First-principles data

| crystal | symmetry | system | method | remark | result |
|---|---|---|---|---|---|
| tetragonal NbWFe2Co8 | #115 | +1.5% biaxial strain in the (100) plane | CHGNet 0.3.0 (machine-learned potential) | - | strain energy Es 5.478 meV atom⁻¹; avg. in-plane stress (+ = tension) 4.883 GPa |
| cubic MgCdGe | #216 | +2.25% uniaxial strain along [111], other dimensions held | HISS | doubtful: the result may have an error that comes from the set-up or the analysis | strain energy Es 4.831 meV atom⁻¹; tension-positive uniaxial stress 2.940 GPa |